Simulation summary

BaTe4O9 (C2/c); HSE06 hybrid DFT; calculated E_gap 4.30 eV
SrPd2Ge (Pmmn); r2SCAN meta-GGA; 400–700 nm absorption cross section per volume of a sphere in water in the small-particle limit 29 μm²/μm³; 700–1350 nm absorption cross section per volume of a sphere in water in the small-particle limit 4.4 μm²/μm³
LaSb (lanthanum antimonide) (P4/mmm); HSE06 hybrid DFT; calculated fundamental gap including spin–orbit effects 0.00 eV; vs experiment: LaSb (NaCl type, Fm-3m): band gap = 0 eV (a metal, no gap)
BiSc6S3 (P21/m); r2SCAN meta-GGA; mean atoms-in-molecules (AIM) charge on Bi -1.66 e; mean atoms-in-molecules (AIM) charge on Sc 1.17 e; mean atoms-in-molecules (AIM) charge on S -1.79 e
Eu3Rh8B6 (Fmmm); r2SCAN meta-GGA; average QTAIM atomic volume of Eu 17.3 Å³; average QTAIM atomic volume of Rh 16.4 Å³; average QTAIM atomic volume of B 8.4 Å³
RbSbSeS (P-1); r2SCAN+rVV10; ΔHf -0.83 eV atom⁻¹
Rb3LaAc2Te6 (C2/m); r2SCAN+rVV10; electron density-of-states effective mass 1.3 mₑ; effective density of states in the conduction band at 300 K 3.8e+19 cm^-3; energy of the next conduction band above the lowest one 0.18 eV; hole effective mass mh* 0.87 mₑ; hole DOS mass mdh 1.6 mₑ; Nv at 300 K 4.8e+19 cm^-3
Cu2Zn3Al (Fddd); r2SCAN meta-GGA; interband imaginary permittivity ε″ at 3 eV 8.5; interband imaginary permittivity ε″ at 5 eV 6.4
Mg3Pd4Al7 (C2/m); r2SCAN meta-GGA; Pd-4d N(EF) per eV per Pd atom 0.16; Al-3p N(EF) per eV per Al atom 0.37
Y2ScIn9 (P4/mmm); r2SCAN meta-GGA; CIELAB lightness L* 88; a* 0.00; b* (CIELAB color) 4; chroma C* 4
MgTa2O6 (magnesium tantalate) (P321); r2SCAN meta-GGA; energy separation between the two highest valence bands 0.00 eV
Ba6S5F (C2/m); r2SCAN+rVV10; fraction of daylight transmitted by a 10-nm-thick film 97 %; bandwidth of hyperbolic dispersion 0.00 eV; mean imaginary part of the interband dielectric function from 800 to 2500 nm 0.29
Y5Mo2O12 (Pmn2_1); r2SCAN+U; 4d-projected electron count per Y site in the occupied bands 1.1; Y 4d-band center vs. VBM (occupied states) -3.64 eV; 4d-projected electron count per Mo site in the occupied bands 3.7; Mo 4d-band center vs. VBM (occupied states) -4.54 eV; 2p-projected electron count per O site in the occupied bands 4.9; O 2p-band center vs. VBM (occupied states) -3.42 eV
AuSCl5 (P21/c); r2SCAN meta-GGA; bandgap (r2SCAN, SOC not included) 2.02 eV
HfCoCuAl (F-43m); r2SCAN meta-GGA; average spin moment per Co atom including induced moments 1.25 μB
Y2ZrP3 (I4/mmm); r2SCAN meta-GGA; electronic density of states at the Fermi level N(EF) 0.25 per eV per atom